Calculated properties

## Mg2Ir3Sn2 (space group R-3m)
DFT (r2SCAN) results
average QTAIM atomic volume of Mg: 6.1 Å^3
average QTAIM atomic volume of Ir: 25.4 Å^3
average QTAIM atomic volume of Sn: 17.7 Å^3

## BaCaMnF7 (space group P21/c)
r²SCAN+U results
average QTAIM atomic volume of Ba: 24.0 Å^3
average QTAIM atomic volume of Ca: 11.5 Å^3
average QTAIM atomic volume of Mn: 7.6 Å^3
average QTAIM atomic volume of F: 14.2 Å^3

## Nb2CoIr5 (space group Amm2)
DFT (r2SCAN) results
average QTAIM atomic volume of Nb: 11.3 Å^3
average QTAIM atomic volume of Co: 10.9 Å^3
average QTAIM atomic volume of Ir: 16.5 Å^3

## C13H16ClN5O3PtS (space group P-1)
r²SCAN+rVV10 results
average QTAIM atomic volume of Cl: 31.5 Å^3